Computed values

When a bilayer of H-WSTe (S-W-Te from the bottom) on H-WSTe (Te-W-S from the bottom) sliding from AbA BcB to AbA CaC stacking (bottom-up stacking notation, uppercase anions) is calculated with rev-vdW-DF2 (remark: not checked against measurements; sensitive to the choice of valence shells), the binding energy per area between adjacent layers is 22.82 meV Å⁻², the sliding barrier ΔE is 18.73 meV per unit cell, the lateral sliding barrier divided by the in-plane cell area is 1.931 meV Å⁻² and the ideal interlayer shear strength is 506 MPa. When Si dangling bond back-bonded to one Ge, one O and one Si near the interface of HfO2/SiO2 on Si0.5Ge0.5(001) pseudomorphically strained to Si (0.4 Å into the Si0.5Ge0.5 from interface 4, the lower (001) face of Si0.5Ge0.5 against SiO2, total charge 0, reaction: Si-H + H′2 → Si-H′ + HH′) is calculated with RPBE + transition-state theory with a kT/h prefactor (remark: one path at one site in one model; the products have a lower arrangement; the same calculation in HSE06 missed its lab check), the base-10 logarithm of the reverse rate constant (s⁻¹) including zero-point energy at 125 °C is -6.7 and the base-10 logarithm of the reverse rate constant (s⁻¹) including zero-point energy at 400 °C is 1.6. We ran r2SCAN on HSE06 geometries on an Au substitutional (AuC) in C (Fd-3m) (charge +1, spin 1, about C3v symmetry, nucleus: C with 4 C at 1.54 to 1.57 Å, 2.95 Å from the atom with the most spin, mean of 3 alike) (remark: in a test radical the isotropic part was over 25% off the all-electron value) and found that its ¹³C isotropic hyperfine parameter a_iso is 7.92 MHz and its ¹³C anisotropic hyperfine parameter b (A∥ = a + 2b) is -0.57 MHz. When an O atom (bonded to 2 Ga and 1 Zn; 2.74 Å from the defect) at an O vacancy (charge +2; the missing O was bonded to 1 Ga and 2 Zn; nearest metals Zn at 1.7 Å, Ga at 2.6 Å, Zn at 3.1 Å, Zn at 3.2 Å and Ga at 3.3 Å) in amorphous Ga-Zn oxide (Ga:Zn = 1:2) is calculated with r²SCAN (remark: not checked against measurements; a learned potential made the glass; without the cell's charged background, about 0.2 eV higher per unit of positive charge; with the core hole its sign may differ), the initial-state ΔBE(O 1s) vs. the O mean in the defect-free film is 0.17 eV and the initial-state ΔBE(O 1s) vs. the same atom without the defect is 0.21 eV. When Pb substituting for Zr (PbZr) in monoclinic ZrO2 (P21/c) (μ_tot(q = 0) = 0 μB, μ_tot(q = -1) = 1 μB) is calculated with DD-r2SCAN (remark: one charge is never the lowest (negative U); such values missed their lab check), the emission bandwidth at 0 K for electron capture by a center of charge 0 is 0.62 eV. We ran rev-vdW-DF2 on an ordered monolayer of the carboxylic acid C5H10O2 (R-COOH → RCOO* + H*, R = butyl, H* on a surface anion) on pristine (0001) surface of hexagonal La2O3 (2.99 molecules/nm², 2 per cell) (remark: includes a rearrangement of the surface) and found that its no. of gauche bonds in tails is 0 per cell, its average number of bonds to the surface is 4 per molecule and its mean O_ads–La_surf bond length is 2.78 angstrom. When a S–Li defect pair (SO–LiZn) in ZnO (most stable configuration of each charge state) is calculated with HSE06 (remark: not checked against measurements), the Ω_rel for q = -1 with E_F at the valence-band maximum is 7.8 Å3, the relaxation volume ΔV_rel of the -1 charge state, Fermi energy at the conduction band edge is 5.3 Å3, the dE_f/dε_∥ ((001) biaxial strain, tension positive, charge state -1, E_F = E_VBM) is -66 meV/%, the dE_f/dε for uniaxial stress ∥ [100] (ε > 0 in tension, q = -1, E_F = E_VBM, min. over orientations) is -21 meV/% and the max. dE_f/dε over orientations (uniaxial stress ∥ [100], tensile ε > 0, q = -1, E_F = E_VBM) is -13 meV/%. When SiH3CH3* → SiH2CH3* + H* on O-precovered, Si-terminated Mo3Si(110) (17.0 O/nm²) (periodic surface cell of 1.35 square nanometres) is calculated with RPBE//rev-vdW-DF2 (remark: the layer has a lower arrangement that the search missed; the surface itself rearranges; counts from the reactant's rearranged layer; the top may be too high, as its layer is in a higher form than the reactant's; the search may have missed a lower arrangement of the layer; may include a further rebuilding of the surface), the transition-state energy relative to the gas-phase reactant is 1.60 eV. When the reaction MoH2Cp2* → MoH2(cyclo[CCHCHCHCH])(Cp)* + H* on Mo(321) precovered with 10.8 NH per nm² (periodic surface cell of 1.67 square nanometres) is calculated with harmonic transition-state theory on optB88-vdW//rev-vdW-DF2 (remark: the same calculation in rev-vdW-DF2 missed its lab check on clean surfaces' barriers; a pose with a barely broken bond is lower; an adsorbed state may be short-lived; may be too fast, as any rise to the separated fragments isn't counted), the log10 of the forward rate coefficient in s⁻¹ at 200 °C is 0.4, the log10 of the forward rate coefficient in s⁻¹ at 300 °C is 2.3 and the log10 of the forward rate coefficient in s⁻¹ at 400 °C is 3.7. We ran PBE0-D3(BJ)/SMD//B3LYP-D4 on aqueous F⁻ attack breaking the Si-O bond of Si(CH2OH)(OH)2-OSiH3 (cluster model of a low-k dielectric film or a silane monolayer) (3 additional explicit water molecules, 1 M etchant, associative mechanism) (remark: this method missed its lab check; the change with temperature is unreliable) and found that its per-bond log10 TST rate (rate in s⁻¹) for 1 M etchant at T = 80 °C is 3.3. When an In atom (bonded to 5 O; 3.90 Å from the defect) at an O vacancy holding two H (charge 0; as one H on metal and a hydroxyl; the missing O was bonded to 2 In and 1 Ga; nearest metals Ga at 1.9 Å, In at 2.3 Å, In at 2.5 Å, Zn at 3.2 Å and Zn at 3.8 Å) in amorphous In-Ga-Zn oxide (In:Ga:Zn = 5:1:6) is calculated with HSE06 on r2SCAN geometries (remark: such values missed their lab check, which had only other elements; a learned potential made the glass; it may ionize in a larger cell; the sign means little, as η is near 1), the C_Q(¹¹⁵In) is -426 MHz. When Au impurity in RuSi (Pm-3m) (rich limits from the elemental reference phases or the onset of spontaneous vacancy formation, neglecting secondary compound phases) is calculated with r²SCAN (remark: not checked against measurements; this route is in doubt), the activation energy for interstitial diffusion at equilibrium under Ru-rich conditions, referenced to the most stable site is 7.36 eV and the activation energy for interstitial diffusion at equilibrium under Si-rich conditions, referenced to the most stable site is 7.09 eV. When Ba/W-codoped HfO2 in the antipolar Pbca phase, 3.12 cation% Ba and 3.12 cation% W (fully relaxed, single Hf30BaWO64 SQS) is calculated with r2SCAN+rVV10, the average QTAIM atomic charge of Ba is 1.53 e, the average QTAIM atomic charge of Hf is 2.73 e, the average QTAIM atomic charge of W is 3.14 e and the average QTAIM atomic charge of O is -1.35 e. We ran transition-state theory on rev-vdW-DF2//r2SCAN+rVV10 on the reaction O-H* + O-Mg(C5H5)* → (O)2Mg* + CpH (later ligand exchange; following O-H* + MgCp2 → O-Mg(C5H5)* + CpH; the grafted Mg is bonded to two O and one OH of the surface) on hydroxylated m-HfO2(-111) surface with 2.3 nm⁻² terminal and 2.3 nm⁻² bridging OH (computational cell spanning 1.31 nm^2) (remark: r2SCAN+rVV10 missed its lab check on barriers; the products lie above the transition state) and found that its log₁₀(k/s⁻¹) for barrier crossing at 100 °C is -1.1, its log₁₀(k/s⁻¹) for barrier crossing at 200 °C is 1.7, its log₁₀(k/s⁻¹) for barrier crossing at 300 °C is 3.5 and its log₁₀(k/s⁻¹) for barrier crossing at 400 °C is 4.8. We ran r2SCAN on HSE06 geometries on an O–Ga defect pair (ON–GaAl) in AlN (charge 0, spin 1/2, about Cs symmetry, nucleus: N with 3 Al at 1.86 to 1.88 Å and 1 Ga at 1.97 Å, 1.97 Å from the atom with the most spin) (remark: this charge is never the stable one) and found that its ¹⁴N quadrupole coupling constant e²qQ/h is 0.94 MHz and its Voronoi spin population of the atom is 0.101 electrons. We ran r2SCAN molecular dynamics on one impact of a neutral 50 eV Ar atom on chlorine-terminated Si0.5Ge0.5 (100) in the 2×1 reconstruction with singly capped dimer atoms (incidence: normal, impact parameters: 1.58 Å (Cl, 1.9 Å above origin) and 1.82 Å (Si, 2.5 Å below origin), slab temperature: 0 K, depth origin: topmost host atom, positive downward) (remark: one trajectory, not a mean) and found that its projectile d_NN (t = 0.8 fs) is 3.66 angstrom, its projectile d_NN (t = 5 fs) is 3.09 angstrom, its projectile d_NN (t = 9.2 fs) is 2.56 angstrom, its projectile d_NN (t = 13.5 fs) is 2.10 angstrom, its projectile d_NN (t = 17.9 fs) is 1.84 angstrom and its projectile d_NN (t = 22.6 fs) is 1.90 angstrom. We ran HSE06 (partly with r2SCAN force constants) + T-matrix and Boltzmann transport on Cl substituting for O (ClO) in rutile SnO2 (defect charge +1, concentration 1e20 cm⁻³, carrier-phonon scattering not included) (remark: the same calculation in r2SCAN missed its lab check on dopants that give free carriers; rough, as an atom is too loosely held to be harmonic) and found that its average mass-only phonon-defect scattering rate at 1.5 THz is 0.020 ns⁻¹, its average mass-only phonon-defect scattering rate at 2 THz is 0.061 ns⁻¹, its average mass-only phonon-defect scattering rate at 3 THz is 0.29 ns⁻¹, its average mass-only phonon-defect scattering rate at 4 THz is 2.3 ns⁻¹, its average mass-only phonon-defect scattering rate at 6 THz is 26 ns⁻¹ and its average mass-only phonon-defect scattering rate at 8 THz is 11 ns⁻¹. We ran DD-r2SCAN on Si substituting for Y (SiY) in C-type Y2O3 (6-coordinate Y site, mean Y–O bond length 2.28 Å, spin-only moments 0 μB (charge -1) and 1 μB (charge -2), charge -2 in a higher-lying local minimum) (remark: it has rearranged away from the named sites; the host also self-traps holes; such values missed their lab check) and found that its classical (Franck-Condon) emission energy for radiative hole capture at charge -2 is 5.00 eV. We ran r²SCAN on mode I cleavage on (10-11) in VSi2 (P6222) (C40 structure, corrugated cleavage plane with the two sides interlocking by 0.03 Å, Si-terminated on both sides) (remark: not checked against measurements; r2SCAN probably overstates the clean faces' magnetism) and found that its work of cleavage into two relaxed (1×1) surfaces is 4.28 J/m². We ran r2SCAN+rVV10 on the reaction W-O + HBr → W-Br + H-O of one molecule with one W-O bond in amorphous WO3 (at one 1.91 Å bond picked as typical, with the attacked W bonded to 5 O, and the leaving O to 2 W at an angle of 108° to the bond, at the transition state) (remark: a learned potential made the glass; its cells are open ones, with large voids; the attacked bond doesn't fully break) and found that its net atomic charge on the attacked W (Bader) is 2.96 e, its Bader effective charge of the departing O atom is -1.11 e, its atoms-in-molecules (AIM) net charge of the molecule's bromine is -0.40 e and its Bader charge q(H) of the transferred atom is 0.40 e. When the reaction N-H* + N-Zr(NMe2)3* → (N)2Zr(NMe2)2* + HNMe2 (later ligand exchange; following N-H* + Zr(NMe2)4 → N-Zr(NMe2)3* + HNMe2; the grafted Zr is bonded to one NH and one NH2 of the surface) on β-Si3N4(0001) with 6.0 NH2 and 6.0 NH per nm² (1.50 nm² cell) is calculated with transition-state theory on r2SCAN+rVV10 (remark: this method missed its lab check on barriers; may be largely strain), the log₁₀(k/s⁻¹) for barrier crossing at 100 °C is 5.7, the log₁₀(k/s⁻¹) for barrier crossing at 200 °C is 7.3, the log₁₀(k/s⁻¹) for barrier crossing at 300 °C is 8.3 and the log₁₀(k/s⁻¹) for barrier crossing at 400 °C is 9.0. When the aqueous oxidation of the Ge-H bond of Ge(GeH3)3-H (a cluster model of germanium) by peracetic acid with HF (microsolvated by 3 additional waters, 1 M etchant with its components preassociated, oxidation in a single step) is calculated with LC-ωPBE-D3(BJ)/SMD//B3LYP-D4 (remark: this method missed its lab check), the relative Gibbs energy of the pre-reactive complex (25 °C, separated reactants as zero) is 12.3 kJ mol⁻¹, the Gibbs free energy of the transition state (Ge–O and H–O formation, Ge–H and O–O cleavage) relative to the separated reactants at 25 °C is 131.6 kJ mol⁻¹ and the Gibbs free energy change from the separated reactants to the product complex at 25 °C is -345.4 kJ mol⁻¹. When the Bi–vacancy pair (E center) (VSi–BiSi) in Si (charge 0, spin 1/2, about Cs symmetry, nucleus: Si with 3 Si at 2.34 to 2.36 Å, with the most spin, mean of 2 alike) is calculated with PBEsol on HSE06 geometries (remark: the ground state is unsure; may be spin-contaminated), the Voronoi spin population of the atom is 0.263 electrons. We ran harmonic transition-state theory on rev-vdW-DF2 on the surface step Al(N(CH3)2)(EtCp)* → Al(N(CH3)2)* + EtCp* on the Al/Ir-terminated IrAl(110) surface (remark: this method missed its lab check on barriers; an adsorbate's ring lies on the surface, and has nearly left its metal) and found that its log10 of the forward rate coefficient in s⁻¹ at 200 °C is 9.1, its log10 of the forward rate coefficient in s⁻¹ at 300 °C is 9.9 and its log10 of the forward rate coefficient in s⁻¹ at 400 °C is 10.4. We ran r²SCAN on a Ga atom (bonded to 4 O; 3.71 Å from the defect) at interstitial H (charge -1; as a hydroxyl; nearest metals Zn at 2.5 Å, Zn at 2.5 Å, Zn at 2.8 Å, Zn at 2.9 Å and Ga at 3.0 Å) in gallium zinc oxide (amorphous, 1 Ga per 5 Zn) (remark: such values missed their lab check; a learned potential made the glass; metals trap two of the electrons, and in HSE06 such forms are almost never as stable as charge +1; includes a lasting rearrangement of the glass) and found that its C_Q (e²qQ/h) of ⁷¹Ga is -14.3 MHz and its EFG asymmetry parameter η is 0.12. We ran optB86b-vdW on r2SCAN geometries on Ti impurity in VN (P-6m2) (rich limits from the elemental reference phases or the onset of spontaneous vacancy formation, neglecting secondary compound phases) (remark: the same calculation in r2SCAN missed its lab check) and found that its equilibrium activation energy for diffusion by the V vacancy mechanism, relative to its most stable site (V-rich limit) is 6.96 eV and its equilibrium E_a for V-vacancy-assisted diffusion from the ground-state site, N-rich is 4.23 eV. When GaAs (space group F-43m) doped with 3.4×10²⁰ cm⁻³ Y occupying 1.56% of the Ga sublattice (neutral dopants arranged periodically, fixed undoped r2SCAN cell, without spin-orbit interaction) is calculated with TASK on r2SCAN geometries (remark: not checked against measurements), the root-mean-square matrix element for electron scattering by dopants, multiplied by the cell volume, at wavevector transfer 0.96 Å⁻¹ and 0.43 eV from the band edge is 62 eV Å³. We ran HSE06 on a vacancy–Mn defect pair (VGa–MnGa) in GaN (charge +2, spin 5/2, about Cs symmetry, nucleus: Mn with 4 N at 1.68 to 1.87 Å, part of the defect and with the most spin) (remark: transition-metal guests' couplings missed their lab check; a state with opposed spins is lower; the ground state is unsure; the orbital term is left out, and may be large) and found that its isotropic part of the manganese-55 hyperfine interaction is -31.9 MHz and its ⁵⁵Mn anisotropic hyperfine coupling b (A∥ = a + 2b) is -14.5 MHz. We ran PBEsol on r2SCAN geometries on Bi on N's site in Nb4N3 (I4/mmm) (the lowest of the inequivalent sites, rich limits set by the pure elements or spontaneous vacancies, ignoring other compounds) (remark: not checked against measurements) and found that its defect formation energy of dissolved Bi, Nb-rich chemical potentials, bulk Bi reference is 8.46 eV and its defect formation energy of dissolved Bi, N-rich chemical potentials, bulk Bi reference is 11.17 eV. When a Ga atom (bonded to 4 O; 3.67 Å from the defect) at interstitial H (charge -1; as H on metal; nearest metals Zn at 1.8 Å, Zn at 1.8 Å, Zn at 2.5 Å, Zn at 2.7 Å and In at 3.0 Å) in amorphous mixed oxide of indium, gallium and zinc in the atomic proportions 1:1:2 is calculated with r²SCAN (remark: such values missed their lab check; a learned potential made the glass; usually not the lowest form at this charge), the C_Q (e²qQ/h) of ⁷¹Ga is 16.0 MHz and the EFG asymmetry parameter η is 0.37. We ran B2GP-PLYP-D3(BJ)//ωB97X-D3(BJ) on the gas-phase dissociative ionization e⁻ + Se(NH2)(OtBu) → Se(NH2)⁺ + OtBu + 2 e⁻ (remark: not checked against measurements) and found that its reaction threshold energy from thermochemistry at 0 K is 10.86 eV. We ran r2SCAN+rVV10//rev-vdW-DF2 on *Mo(NH2)(PF3) → *Mo(PF3) + *NH2 on β-Mo2N(001) (Mo/N-terminated) (remark: the same calculation in rev-vdW-DF2 missed its lab check; only an estimate, as no saddle converged; the top lies below the separated reactants or products) and found that its activation energy (E_a) relative to the adsorbed reactant state is 0.30 eV.